DFT results

We ran r2SCAN with semicore states on a Ga atom (bonded to 4 O at 1.88 to 1.94 Å) in amorphous Ga-Zn oxide (Ga:Zn = 2:1) (defect-free, quenched sample 3) (remark: such values missed their lab check; a learned potential made the glass) and found that its quadrupole coupling C_Q of ⁷¹Ga is 22.9 MHz.
When a Ga atom (bonded to 5 O; 2.59 Å from the defect) at interstitial H (charge -1; as a hydroxyl; nearest metals Ga at 2.4 Å, Ga at 2.5 Å, Ga at 2.6 Å, Ga at 3.0 Å and In at 3.1 Å) in a-In–Ga–Zn–O with cation ratio In:Ga:Zn = 1:4:1 is calculated with HSE06 on r2SCAN geometries (remark: such values missed their lab check; a learned potential made the glass; metals trap two of the electrons, and in HSE06 such forms are almost never as stable as charge +1), the quadrupole coupling C_Q of ⁷¹Ga is 28.3 MHz.